{"formula": "monoclinic HfO₂", "case": "Coᵢ defect, charge -1", "xc": "DFT (r2SCAN)", "remark": "such values missed their lab check, which had only other elements; the frozen core may make Hf's shifts 10 to 20% too large", "initial-state shift in Hf 4f core-electron binding energy (ΔCEBE) from its perfect-crystal value, for a single atom 4.8 Å from the defect center [eV]": -0.41}
{"formula": "HfZrO₄", "sg": "Pc", "case": "C_O-Y_Hf associate, polar orthorhombic phase, Hf and Zr in alternate (001) planes, charge -1, on the O site with 2 Hf at 2.12 to 2.24 Å and 2 Zr at 2.15 to 2.26 Å", "xc": "DFT (r2SCAN)", "remark": "such values missed their lab check, which had only other elements; the frozen core may make Hf's shifts 10 to 20% too large", "initial-state shift in Hf 4f core-electron binding energy (ΔCEBE) from its perfect-crystal value, for a single atom 2.6 Å from the defect center [eV]": -0.76}
{"formula": "zircon-type HfSiO₄", "case": "Al_Si-Ti_Hf associate, charge -1", "xc": "DFT (r2SCAN)", "remark": "such values missed their lab check, which had only other elements", "initial-state shift in Hf 4f core-electron binding energy (ΔCEBE) from its perfect-crystal value, for a single atom 2.7 Å from the defect center [eV]": -0.44, "initial-state shift in Hf 4f core-electron binding energy (ΔCEBE) from its perfect-crystal value, for a single atom 4.1 Å from the defect center [eV]": -0.49, "mean initial-state Hf 4f binding energy shift of 2 atoms at 4.3 Å from the defect centre, relative to the pristine crystal [eV]": -0.47}